* oxygen vacancy after H addition in the near-interface region of Al2O3 (amorphous) on In2O3(001) (bixbyite), 7.3 Å into the bixbyite In2O3 from interface 1: hybrid DFT (HSE06) (remark: one site in one model; the passivant doesn't stay bonded at the defect; not checked against measurements) E_bind of H (isolated-atom reference, positive = stable against loss of the atom), same charge +2 with and without the atom 1.82 eV
* Pd on W's site in amorphous W2N, mean over sites: PBEsol on r²SCAN geometries (remark: not checked against measurements; a learned potential made the glass) energy of substitution with Pd and W chemical potentials taken from the bulk elements -0.03 eV
* wurtzite Zn0.67Mg0.33O with Ga on 12.5% of the cation sites and compensating vacancies on 6.25% of the cation sites, stress-free, one quasi-random Zn23Mg16Ga6O48 cell: HSE06 on r²SCAN+rVV10 geometries (remark: this method missed its lab check) theoretical band gap E_g (counting any defect levels) 3.05 eV
* β-Si3N4 (0001) surface without adsorbates, surface Si atom (bonded to 3 N and H; 0.3 Å below the adsorbate-free surface's top heavy atom) beside intact adsorbed SiH4, coverage 0.67 per nm²: r²SCAN on r²SCAN+rVV10 geometries (remark: the surface is metastable, as it has a lower form; at best metastable, as a reacted form is lower) net Bader charge of the silicon atom in the ground state 2.96 e, Bader atomic charge q(Si) in the core-hole final state, hole charge counted 2.73 e
* hydroxylated monoclinic HfO2(-111), with 2.3 terminal OH and 2.3 bridging OH per nm², C atom (in C13H17HfO; bonded to H, 2 C and Hf; one of 8 alike) of the adsorbed product of the step O-H* + Hf(MeCp)2Me(OMe) → O-Hf(MeCp)2(OMe)* + CH4, coverage 0.76 per nm²: HSE06 ΔSCF on r²SCAN+rVV10 geometries (remark: its lab check passed, but had no case like this; the product may have lower forms) E_B(C 1s) (adsorbate-free surface E_vac = 0, calibrated to one experimental line) 289.81 eV
* N adatom on the mixed Al/Sc-terminated Al3Sc(111) surface, 1.1 N atoms/nm², most stable site: rev-vdW-DF2 vibrational wavenumber of N in the frozen host (lowest of its three modes) 376 cm⁻¹, ν_mid(N) (middle of 3 modes, fixed host) 580 cm⁻¹, frozen-host frequency of the hardest of the three vibrational modes of the nitrogen atom 601 cm⁻¹
* vacancy-compensated Ga-doped Pca2₁ Hf0.5Zr0.5O2, Ga on 18.8% of cation sites and vacancies on 4.69% of O sites, stress-free, one quasi-random Hf13Zr13Ga6O61 cell: r²SCAN+rVV10 (remark: not checked against measurements) lattice constant a 5.215 Å, lattice constant b 5.009 Å, c-axis lattice constant 5.057 Å
* fourth intermediate in the aqueous cleavage of the Si-N bond of Si(NH2)3-NHSiH3 (a cluster model of silicon nitride) by two HF, 3 further explicit waters, etchant at 1 mol/L, its parts already together, associative path; at this point: adduct: B3LYP-D4/C-PCM Si(central)–N(leaving) bond length 1.946 Å
* amorphous Ga-Zn-O with Ga:Zn = 1:5, O atom (bonded to 4 Zn; 3.16 Å from the defect) at interstitial H (charge +1; as a hydroxyl; nearest metals Zn at 2.3 Å, Zn at 2.4 Å, Zn at 2.5 Å, Zn at 2.7 Å and Zn at 2.7 Å): HSE06 on r²SCAN geometries (remark: such values missed their lab check; a learned potential made the glass; includes a lasting rearrangement of the glass) ¹⁷O NMR quadrupolar coupling parameter C_Q 2.30 MHz
* quartz-type GeO2, B_Ge defect: hybrid DFT (HSE06) (remark: not checked against measurements) ZPL (e⁻ capture at q = 0) 3.72 eV, Franck-Condon shift d_FC for capture of an electron by a center of charge 0 2.25 eV, mean phonon energy E_ph for capture of an electron by the 0 charge state 50 meV, lower limit of the Huang-Rhys parameter for electron capture at q = 0 45.3, classical ΔE_b for nonradiative electron capture at charge 0 0.24 eV, luminescence band maximum for radiative capture of an electron by the defect with charge 0 1.47 eV
* IrI2_ad → IrI_ad + I_ad on IrSi (011) (Si-terminated, axes b < a < c): r²SCAN+rVV10//rev-vdW-DF2 (remark: the same calculation in rev-vdW-DF2 missed its lab check) activation energy (E_a) relative to the adsorbed reactant state 0.29 eV
* an isolated pair of neutral Cl and Hg atoms, lowest electronic state found, head-on collision, by centre-of-mass energy: scalar-relativistic MP2 (remark: not checked against measurements) closest-approach distance at 1 eV 1.925 Å, closest-approach distance at 3 eV 1.808 Å, closest-approach distance at 10 eV 1.606 Å, closest-approach distance at 30 eV 1.371 Å, closest-approach distance at 100 eV 1.091 Å, closest-approach distance at 300 eV 0.852 Å